## Ba4Hf3O10 [I4/mmm], interstitial Hf
r2SCAN with HSE06 band edges results
unpaired-electron count n_unp at a net charge of +4: 0.00
unpaired-electron count n_unp at a net charge of +3: 1
unpaired-electron count n_unp at a net charge of +2: 0.00

## 3R-CuAlO2, Cu on the Al site (CuAl)
r2SCAN with HSE06 band edges results
remark: further charges may be stable
unpaired-electron count n_unp at a net charge of 0: 2
unpaired-electron count n_unp at a net charge of -1: 1
unpaired-electron count n_unp at a net charge of -2: 0.00

## Mg4Sb2O9 [#165], Si substitutional on Sb (SiSb)
r2SCAN with HSE06 band edges results
remark: further charges may be stable
unpaired-electron count n_unp at a net charge of +1: 2
unpaired-electron count n_unp at a net charge of 0: 1
unpaired-electron count n_unp at a net charge of -1: 0.00

## beta-Y2Si2O7 [C2/m], Mg on Y's site
r2SCAN with HSE06 band edges results
remark: further charges may be stable
unpaired-electron count n_unp at a net charge of 0: 1
unpaired-electron count n_unp at a net charge of -1: 0.00

## Y4N2S3 [Pnnm], Zr on Y's site, site 4g at 0.21 0.44 0
r2SCAN with HSE06 band edges results
remark: further charges may be stable
unpaired-electron count n_unp at a net charge of +1: 0.00
unpaired-electron count n_unp at a net charge of 0: 1

## La4SiO8 [Pnma], La vacancy, site 4c at 0.22 0.25 0.03
r2SCAN with HSE06 band edges results
unpaired-electron count n_unp at a net charge of +1: 2
unpaired-electron count n_unp at a net charge of 0: 1
unpaired-electron count n_unp at a net charge of -1: 0.00
unpaired-electron count n_unp at a net charge of -2: 1
unpaired-electron count n_unp at a net charge of -3: 0.00

## C22H14 [#4], B substitutional on C (BC), 2a (0.18, 0.66, 0.23)
r2SCAN+rVV10 with HSE06 band edges results
unpaired-electron count n_unp at a net charge of 0: 1
unpaired-electron count n_unp at a net charge of -1: 0.00

## BaMo3O10 [#14], Ba vacancy defect (VBa)
r2SCAN with HSE06 band edges results
unpaired-electron count n_unp at a net charge of +4: 0.00
unpaired-electron count n_unp at a net charge of +3: 1
unpaired-electron count n_unp at a net charge of +2: 2
unpaired-electron count n_unp at a net charge of -2: 0.00

## K5Y2Si4O13F [#11], S substitutional on F (SF)
r2SCAN with HSE06 band edges results
unpaired-electron count n_unp at a net charge of +1: 2
unpaired-electron count n_unp at a net charge of 0: 1
unpaired-electron count n_unp at a net charge of -1: 0.00

## ordered Mg0.5Zn0.5O [#156], Mg vacancy defect (VMg)
r2SCAN with HSE06 band edges results
unpaired-electron count n_unp at a net charge of -1: 1
unpaired-electron count n_unp at a net charge of -2: 0.00

## Li2HfO3 [#15], Cl substitutional on O (ClO), on the 8f position with (x, y, z) = (0.23, 0.42, 0.51)
r2SCAN with HSE06 band edges results
unpaired-electron count n_unp at a net charge of +1: 0.00
unpaired-electron count n_unp at a net charge of 0: 1

## BaZnAsF [#129], As vacancy defect (VAs)
r2SCAN with HSE06 band edges results
unpaired-electron count n_unp at a net charge of +1: 0.00
unpaired-electron count n_unp at a net charge of 0: 1